{"compound": "amorphous In-Ga-Zn oxide (In:Ga:Zn = 1:4:1)", "system": "O atom (bonded to 1 In, 1 Ga and 1 Zn at 1.83 to 2.06 Å), defect-free, quenched sample 7", "method": "r2SCAN with semicore states", "remark": "such values missed their lab check; a learned potential made the glass", "¹⁷O quadrupole coupling constant (C_Q) [MHz]": 4.97}
{"compound": "gaseous Co(CO)2(NO)(SMe2)", "system": "name: dicarbonyl(dimethyl sulfide)(nitrosyl)cobalt", "method": "ωB97M-V//ωB97X-D3(BJ)", "remark": "spin-contaminated", "change in cation energy upon geometry optimization from the neutral structure [eV]": -0.58, "adiabatic minus vertical energy of the anion (relaxed anion is a loose complex of fragments) [eV]": -0.68}
{"compound": "the reaction SiH3SiH2* → SiH3* + SiH2* on Si-terminated HfSi(210) (axes b < c < a)", "method": "optB88-vdW//rev-vdW-DF2", "remark": "the same calculation in rev-vdW-DF2 missed its lab check; an adsorbate has partly split", "transition-state energy relative to the adsorbed reactant [eV]": 0.75}
{"compound": "amorphous GaZnO_x (Ga/Zn = 1/1)", "system": "Zn atom (bonded to 3 O and 1 H; to 4 O without the defect; 1.90 Å from the defect) at an O vacancy holding one H (charge -1; as H on metal; the missing O was bonded to 2 Ga and 2 Zn; nearest metals Ga at 1.1 Å, Ga at 1.7 Å, Zn at 2.3 Å, Zn at 2.4 Å and Zn at 3.5 Å)", "method": "LAK on r2SCAN geometries", "remark": "such values missed their lab check; a learned potential made the glass; metals trap two of the electrons", "⁶⁷Zn quadrupolar coupling constant C_Q [MHz]": 39.3}
{"compound": "transition state for the gas-phase ligand-exchange reaction ReCl5 + SiH2Cl2 → ReHCl4 + SiHCl3", "system": "reaction path with spin multiplicity 3", "method": "ωB97X-D3(BJ)", "α minus β electron population on the first reactant's atoms": 2.00}
{"compound": "tungsten substituting for gallium near the interface of amorphous HfO2 on amorphous InGaZnO4", "system": "within non-crystalline InGaZnO4, 2.8 Å from interface no. 1", "method": "HSE06", "remark": "one site in one model; one charge is only metastable; the glass itself may hold the carrier; a lower state of another sort isn't counted", "Fermi level above the amorphous InGaZnO4 VBM at which charge states +3 and +2 have equal formation energy [eV]": 2.83, "Fermi level above the amorphous InGaZnO4 VBM at which charge states +3 and +1 have equal formation energy [eV]": 2.68}
{"compound": "VN", "space_group": "#187", "system": "F hopping between interstitial positions, F displacing N from its site, fast direction (near-isotropic), HF and H2 each at 1 bar, dilute, no compound formed", "method": "r2SCAN + harmonic transition-state theory", "remark": "not checked against measurements; a lower path may have been missed", "common logarithm of the permeability coefficient in atoms per metre per second at 100 °C": -100.4, "common logarithm of the permeability coefficient in atoms per metre per second at 400 °C": -47.7, "common logarithm of the permeability coefficient in atoms per metre per second at 800 °C": -23.2}
{"compound": "reaction Ir(MeCp)(chd)(g) + 6 NH3(g) → Ir(s) + C6H6(g) + 6 HCN(g) + 21/2 H2(g)", "system": "chd: 1,3-cyclohexadiene", "method": "optB88-vdW//rev-vdW-DF2", "remark": "this method missed its lab check, putting depositions too far uphill", "ΔEel for the reaction [eV]": 11.27, "thermodynamic driving force as ΔG of reaction at 200 °C, each gas at 1 bar [eV]": 2.09, "thermodynamic driving force as ΔG of reaction at 300 °C, each gas at 1 bar [eV]": 0.68, "thermodynamic driving force as ΔG of reaction at 400 °C, each gas at 1 bar [eV]": -0.75}
{"compound": "regular Al-Sn bond near the interface of amorphous Al2O3 on SnO(001)", "system": "0.7 Å into the SnO from interface 1, total charge 0, reaction: Al-Sn + NH3 → Al-NH2 + H-Sn", "method": "HSE06+D3(BJ)", "remark": "one path at one site in one model; may include a change elsewhere in the stack; not checked against measurements", "forward activation energy [eV]": 2.73, "back-reaction barrier, Eb,rev [eV]": 1.61, "ΔE_rxn [eV]": 1.12}
{"compound": "the gas-phase dissociative electron attachment e⁻ + Mo(SiH3)F5 → Mo(SiH3)F4 + F⁻", "method": "CCSD(T)//ωB97X-D3(BJ)", "remark": "not checked against measurements; some of this molecule's thresholds have a large triples correction", "thermodynamic threshold (T = 0 K) [eV]": 0.17}
{"compound": "bare Si(001) slab with 2×1 surface periodicity", "system": "reaction SiHCl3(g) → SiCl3* + H* (dissociative adsorption) at facing atoms of two dimer rows (bare Si and bare Si), A_cell = 2.36 nm²", "method": "RPBE//r2SCAN+rVV10", "remark": "not checked against measurements; a bare dimer is flat rather than buckled in some state", "adsorption energy E_ads of the reactant (negative = exothermic) [eV]": 0.19, "E(product) − E(separated reactants) [eV]": -1.05}
{"compound": "corundum (Al2O3)", "system": "C_O-Ga_Al, charge 0, spin 1, about C1 symmetry, nucleus: O with 4 Al at 1.85 to 2.05 Å, 2.59 Å from the atom with the most spin", "method": "HSE06", "¹⁷O HFC principal value Aii (lowest in magnitude) [MHz]": -8.20, "¹⁷O A-tensor eigenvalue of intermediate magnitude [MHz]": -8.58, "largest-magnitude principal value of the ¹⁷O hyperfine tensor [MHz]": -21.9, "core contribution to the ¹⁷O Fermi contact term [MHz]": 3.37}
{"compound": "clean rutile GeO2(110)", "system": "ordered monolayer of the amine C6H7N (R-NH2 → RNH2*, R = phenyl), areal density 3.74 nm⁻², 2-molecule supercell", "method": "r2SCAN+rVV10 on rev-vdW-DF2 geometries", "remark": "not checked against measurements; sensitive to the slab's thickness; not every molecule is bonded to the surface", "monolayer formation energy per molecule from the uncoated substrate and the vapor (negative values favorable) [eV]": -1.83}
{"compound": "hexagonal La2O3", "system": "N_O-Si_La, charge state +2, at the O site coordinated by 4 La at 2.37–2.45 Å", "method": "r2SCAN", "remark": "such values missed their lab check, which had only other elements", "initial-state ΔBE(La 3d) vs. defect-free crystal (single atom at r = 2.9 Å from defect center) [eV]": 0.26, "initial-state ΔEB(La 3d), defective minus perfect crystal, for a single atom 3.3 Å from the defect centre (lower signed value of 2 site types there) [eV]": 0.11, "initial-state La 3d core-level binding energy shift relative to the pristine crystal for an atom 3.3 Å from the defect center (higher value of 2 inequivalent site types at that distance) [eV]": 0.23, "initial-state ΔBE(La 3d) vs. defect-free crystal (single atom at r = 3.4 Å from defect center) [eV]": 0.10, "initial-state ΔBE(La 3d) vs. defect-free crystal (single atom at r = 3.8 Å from defect center) [eV]": 0.50, "initial-state ΔBE(La 3d) vs. defect-free crystal (single atom at r = 4.1 Å from defect center) [eV]": 0.27}
{"compound": "unsupported 4-cation-layer slab model of the brookite TiO2 (111) surface", "system": "planes indexed using lattice constants 9.2, 5.4, 5.1 Å, after adsorption of 4 HF on each face of the 74 Å² cell", "method": "one-shot HSE06 on r2SCAN+rVV10 orbitals and geometries", "remark": "not checked against measurements", "surface energy per unit area (mean of both faces, relative to the crystal and free HF at 0 K) [J m-2]": -0.36, "adsorption energy per HF relative to the bare film (negative if favorable) [eV]": -1.421}
{"compound": "Sb_i in a-SiBCN:H (8% H)", "system": "charge state -1, EF at midgap, averaged over the lowest-energy site of each cell", "method": "PBEsol on r2SCAN geometries", "remark": "not checked against measurements; the glass is a bond-switching model; the guest binds to a flaw of the glass in some cells; the glass settled further in some cells; charge or spin leaves the guest in some cells; an electronic state is unsure", "insertion energy relative to bulk Sb [eV]": 1.92, "solution energy relative to a free antimony atom [eV]": -1.18}
{"compound": "bare Ta(110)", "system": "ordered monolayer of the thiol C6HF5S (R-SH → RS* + ½ H2, R = pentafluorophenyl), 4.35 molecules per nm², 2 per cell", "method": "optB88-vdW on rev-vdW-DF2 geometries", "remark": "this kind of calculation missed its lab check; such changes were mostly too negative; noisy by about 0.05 eV", "coating-induced work function change [eV]": -0.16}
{"compound": "B3 AlAs", "system": "Mn_i", "method": "r2SCAN", "dNN(Mn–As) at q = +2 [Å]": 2.50, "dNN(Mn–As) at q = +1 [Å]": 2.44, "dNN(Mn–As) at q = 0 [Å]": 2.48}
{"compound": "the transition state of the gas-phase protolysis WO(CH3O)Cl3 + CH3OH → WO(CH3O)2Cl2 + HCl", "system": "singlet path", "method": "ωB97X-D3(BJ)", "d(W–Cl) of the breaking bond [Å]": 2.83, "Mayer bond index of the breaking W···Cl bond": 0.39, "d(H–O) of the breaking bond [Å]": 1.31, "Mayer bond index of the breaking H···O bond": 0.31, "length of the developing tungsten–oxygen bond [Å]": 1.99, "Mayer bond index for the forming W-O bond": 0.78}
{"compound": "Ge-O bond-breaking step in wet etching of GeO2 (modeled by the Ge(OH)3-OGe(OH)3 cluster) by liquid water", "system": "associative mechanism, in pure water, 6 extra water molecules treated explicitly", "method": "PBE0-D3(BJ)/SMD//B3LYP-D4", "remark": "this method missed its lab check", "Gibbs free energy barrier at 25 °C (largest rise from the reactants or any preceding minimum) [kJ/mol]": 39.8, "log₁₀(k_TST/s⁻¹) per bond (pure H₂O, 25 °C)": 5.8}
{"compound": "InGaZnO4", "space_group": "#10", "system": "Sn_In-Zn_Ga, ordered cation arrangement, at the In site with 6 O nearest neighbours, mean distance 2.19 Å, net magnetization 1 μB in charge state +1 and 0 μB in charge state 0", "method": "HSE06", "remark": "such energies were too low in their lab check", "vertical emission energy for radiative capture of an electron by the defect in charge state +1 [eV]": 1.56, "vertical valence-band-to-defect transition energy, initial charge +1 [eV]": 1.46}
{"compound": "Te-site substitutional OH in a single layer of GaTe in vacuum", "method": "HSE06", "largest stable q (signed) [e]": 1, "minimum stable defect charge q_min [e]": -1}
{"compound": "amorphous In-Ga-Zn oxide (In:Ga:Zn = 4:2:3)", "system": "In atom (neighbours O at 2.07, 2.09, 2.14, 2.24 and 2.28 Å; nearest metal In at 3.23 Å; 2.23 Å from the defect) at an O vacancy with one H 3.5 Å away (charge 0; as H on metal; the missing O was bonded to 1 In, 1 Ga and 2 Zn; the metals nearest to the vacant site are In at 1.7 Å, In at 2.2 Å, In at 2.3 Å, Zn at 2.9 Å and Ga at 3.4 Å)", "method": "r2SCAN", "remark": "a learned potential made the glass; this form is never the stable one in HSE06", "s-projected atomic spin population (PAW sphere) [electrons]": 0.002, "p-projected spin density integrated over the atomic PAW sphere [electrons]": 0.005, "d-orbital spin population in the atom's PAW sphere [electrons]": 0.006}
{"compound": "amorphous HfO2 with 6.7 OH per nm²", "system": "O atom (bonded to N) of intact adsorbed Co(CO)3(NO), coverage 0.84 per nm²", "method": "r2SCAN+rVV10", "remark": "one small patch, and a learned potential made the glass", "O–N bond length [Å]": 1.14, "height above the topmost non-hydrogen atom of the adsorbate-free surface [Å]": -0.2}
{"compound": "cleavage of the Zr–O bond by HF in water for the Zr(OH)3-OZr(OH)3 cluster model of ZrO2", "system": "4 additional explicit H₂O, etchant at 1 mol L⁻¹, path starting with binding of the new group at the metal center", "method": "ωB97M-V/SMD//B3LYP-D4", "remark": "this method missed its lab check; the metal has fewer neighbors than in many solids, so may react far more easily than its film; the metal may hold too few waters; ωB97M-V's barriers on metals are below measured ones; forms with a further bridge, which can be much lower, were left out", "gas-phase electronic contribution to the activation free energy at 25 °C [kJ/mol]": 99.5, "continuum solvation contribution to the Gibbs energy of activation at 25 °C [kJ/mol]": -33.8, "vibrational zero-point term in the activation Gibbs energy at T = 25 °C [kJ/mol]": -13.0, "ΔH_therm contribution to ΔG‡(25 °C) [kJ/mol]": -3.6, "activation entropy term −TΔS‡ at 25 °C [kJ/mol]": 6.7}
{"compound": "one Sr atom on substrate-free monolayer 1H-MoSe2 with one vacant Mo site", "method": "HSE06+rVV10 on r2SCAN+rVV10 geometries", "remark": "not checked against measurements; a trap on the path costs more to leave; leaving the opening costs more", "trans-sheet penetration energy barrier measured from the as-landed position [eV]": 0.62}
{"compound": "amorphous GaZnO_x (Ga/Zn = 1/5)", "system": "O atom (bonded to 4 Zn; 3.07 Å from the defect) (the higher in coupling of 2 such) at interstitial H (charge -1; as H on metal; nearest metals Zn at 1.6 Å, Zn at 1.7 Å, Zn at 2.8 Å, Zn at 3.1 Å and Zn at 3.2 Å)", "method": "HSE06 on r2SCAN geometries", "remark": "such values missed their lab check; a learned potential made the glass; usually not the lowest form at this charge; includes a lasting rearrangement of the glass", "¹⁷O quadrupole coupling constant (C_Q) [MHz]": -1.80}
{"compound": "In/Y co-doped zinc-blende AlN (16.7% In and 16.7% Y, as fractions of cation sites)", "system": "zero stress, one Al32In8Y8N48 special quasirandom structure (SQS)", "method": "LDA", "remark": "not checked against measurements", "energy relative to the wurtzite phase [meV per formula unit]": 44.9}
{"compound": "amorphous InGaO_x (In/Ga = 1/2)", "system": "Ga atom (bonded to 5 O; 3.97 Å from the defect) at interstitial H (charge -1; as H on metal; nearest metals Ga at 1.6 Å, In at 1.9 Å, Ga at 2.9 Å, Ga at 3.3 Å and In at 3.6 Å)", "method": "r2SCAN", "remark": "not checked against measurements; a learned potential made the glass; usually not the lowest form at this charge; without the cell's charged background, about 0.2 eV higher per unit of positive charge; with the core hole its sign may differ", "Ga 1s binding energy shift in the initial-state approximation, relative to the Ga mean in the pristine film [eV]": 0.07, "initial-state ΔBE(Ga 1s) vs. the same atom without the defect [eV]": -0.03}
{"compound": "bare Co(0001)", "system": "surface Co atom (bonded to 9 Co, and to C of the adsorbate; level with the adsorbate-free surface's top heavy atom) beside intact adsorbed benzotriazole, coverage 1.19 per nm²", "method": "PBEsol ΔSCF on r2SCAN+rVV10 geometries", "remark": "its lab check passed, but had no case like this; about the mean of a spin-split line", "Co 2p3/2 binding energy shift relative to the substrate peak [eV]": -0.19}
{"compound": "bixbyite In2O3", "system": "Pd_In, In site surrounded by 6 O atoms averaging 2.18 Å away, m_tot(q = +1) = 0 μB, m_tot(q = 0) = 1 μB", "method": "DD-r2SCAN", "remark": "such values missed their lab check", "Franck-Condon photoionization energy for electron release from charge 0 [eV]": 2.21}
{"compound": "uncovered InP(110)", "system": "band of the antisymmetric C-H stretch of CH3 bonded to N (the lower in wavenumber of 2 such; one mode per cell) at the reacting site after the step SiMe3(NMe2) → SiMe3* + NMe2*, 1.5 nm² per periodic cell", "method": "rev-vdW-DF2", "remark": "not checked against measurements; the product may have lower forms", "surface-normal component of the infrared intensity per cell [km/mol]": 61}